1. Mo3Co3Al2 [R32], at 4 GPa: r²SCAN (remark: without LO-TO splitting) highest optical phonon frequency at Γ 349 1/cm
2. L10 VPt, under uniaxial strain of -2% in the [001] direction: optB88-vdW (remark: without LO-TO splitting) highest optical phonon frequency at Γ 233 1/cm
3. MgTlAsCl<sub>6</sub> [P312, no. 149]: GGA-PBEsol (remark: without LO-TO splitting) highest optical phonon frequency at Γ 304 1/cm
4. Nb<sub>3</sub>B<sub>4</sub> [Immm, no. 71], (100) in-plane biaxial strain of -0.8%: r²SCAN (remark: without LO-TO splitting) highest optical phonon frequency at Γ 774 1/cm
5. V<sub>3</sub>C<sub>4</sub> [Immm, no. 71]: HSE (remark: without LO-TO splitting) highest optical phonon frequency at Γ 1060 1/cm
6. Ga<sub>2</sub>Se<sub>3</sub> [I4<sub>1</sub>md, no. 109], (001) in-plane biaxial strain of +2.4%: SOGGA (remark: without LO-TO splitting) highest optical phonon frequency at Γ 296 1/cm
7. α-GeTe [R3m], +0.5% biaxial strain in the (0001) plane: r²SCAN (remark: without LO-TO splitting) highest optical phonon frequency at Γ 154 1/cm; vs measured: unstrained GeTe (rhombohedral, R3m): highest zone-centre phonon = 122 cm⁻¹ (A1 mode, Raman)
8. CdZn<sub>3</sub>Se<sub>2</sub>Te<sub>2</sub> [R3m, no. 160]: PET-OMat-S (machine-learned potential) (remark: without LO-TO splitting) highest optical phonon frequency at Γ 211 1/cm
9. InAlAsBi [P222<sub>1</sub>, no. 17]: r²SCAN (remark: without LO-TO splitting) highest optical phonon frequency at Γ 316 1/cm
10. CaAg4P2 [Cmmm], +0.8% biaxial strain in the (001) plane: HSE (remark: without LO-TO splitting) highest optical phonon frequency at Γ 407 1/cm
11. HfPdSi [P-62m, no. 189]: r²SCAN (remark: without LO-TO splitting) highest optical phonon frequency at Γ 355 1/cm
12. BeHg<sub>4</sub>STe<sub>4</sub> [Imm2, no. 44]: GGA-PBEsol (remark: without LO-TO splitting) highest optical phonon frequency at Γ 403 1/cm
13. ThNBr [P4/nmm, no. 129], (001) in-plane biaxial strain of -0.5%: HSE (remark: doubtful: it relaxed to a cell whose proportions differ from the given one's by over 8%; without LO-TO splitting) highest optical phonon frequency at Γ 617 1/cm
14. BaMgPF [P4/nmm, no. 129]: r²SCAN (remark: without LO-TO splitting) highest optical phonon frequency at Γ 375 1/cm
15. Cu<sub>2</sub>In<sub>3</sub> [P-3m1, no. 164]: GGA-PBEsol (remark: without LO-TO splitting) highest optical phonon frequency at Γ 167 1/cm
16. paramontroseite VO<sub>2</sub> [Pnma, no. 62], (001) in-plane biaxial strain of -2%: MACE-MPA-0 (machine-learned potential) (remark: without LO-TO splitting) highest optical phonon frequency at Γ 685 1/cm; vs measured: unstrained VO2 (low-temperature phase, P21/c): highest zone-centre phonon = 710 cm⁻¹ (infrared-active, E perpendicular to a_m, infrared spectroscopy)
17. RuRh<sub>3</sub> [P-6m2, no. 187]: GGA-PBEsol (remark: without LO-TO splitting) highest optical phonon frequency at Γ 260 1/cm
18. InGa2Al3As4Sb2 [Cm]: GGA-PBEsol (remark: without LO-TO splitting) highest optical phonon frequency at Γ 352 1/cm
19. Ag<sub>3</sub>PO<sub>4</sub> [P-3m1, no. 164], under uniaxial strain of +0.5% in the [11-20] direction: HSE (remark: without LO-TO splitting) highest optical phonon frequency at Γ 1027 1/cm
20. CdHg4Se5 [I-4]: r²SCAN (remark: without LO-TO splitting) highest optical phonon frequency at Γ 181 1/cm
21. AgHg<sub>2</sub>GaTe<sub>4</sub> [I-42m, no. 121], (001) in-plane biaxial strain of +1.2%: BEEF-vdW (remark: without LO-TO splitting) highest optical phonon frequency at Γ 169 1/cm
22. GaAl<sub>2</sub>N<sub>3</sub> [Imm2, no. 44], under 3 GPa pressure: GGA-PBEsol (remark: without LO-TO splitting) highest optical phonon frequency at Γ 730 1/cm
23. HgIn<sub>4</sub>As<sub>4</sub>Se [R3m, no. 160]: PET-OMat-S (machine-learned potential) (remark: without LO-TO splitting) highest optical phonon frequency at Γ 208 1/cm
24. HfCuSi<sub>2</sub> [P4/nmm, no. 129]: PET-OMat-S (machine-learned potential) (remark: without LO-TO splitting) highest optical phonon frequency at Γ 345 1/cm
25. Sr<sub>4</sub>Au<sub>4</sub>As<sub>3</sub>P [Imm2, no. 44], -1.5% (001) biaxial strain, out-of-plane dimension fixed: r²SCAN (remark: without LO-TO splitting) highest optical phonon frequency at Γ 310 1/cm
26. As4Se5 [P21/m], at 6 GPa: HSE06+D3(BJ) (remark: without LO-TO splitting) highest optical phonon frequency at Γ 286 1/cm
27. BaPd2Sn2 [C2/m], +0.8% uniaxial strain along [100]: r²SCAN (remark: without LO-TO splitting) highest optical phonon frequency at Γ 179 1/cm
28. VZrTa<sub>2</sub>Ge<sub>2</sub> [I4mm, no. 107]: PET-MAD-S 1.6 (machine-learned potential) (remark: without LO-TO splitting) highest optical phonon frequency at Γ 287 1/cm
29. YInSc2Al2N6 [Cm]: r²SCAN (remark: without LO-TO splitting) highest optical phonon frequency at Γ 689 1/cm
30. Li<sub>2</sub>PbO<sub>3</sub> [C2/c, no. 15]: GGA-PBEsol (remark: without LO-TO splitting) highest optical phonon frequency at Γ 558 1/cm
31. Ta<sub>2</sub>NiAl<sub>3</sub> [P6<sub>3</sub>/mmc, no. 194]: HSE (remark: without LO-TO splitting) highest optical phonon frequency at Γ 552 1/cm
32. Ba<sub>4</sub>Mg<sub>2</sub>PdAuSn<sub>4</sub> [Imm2, no. 44]: PET-OMat-S (machine-learned potential) (remark: without LO-TO splitting) highest optical phonon frequency at Γ 258 1/cm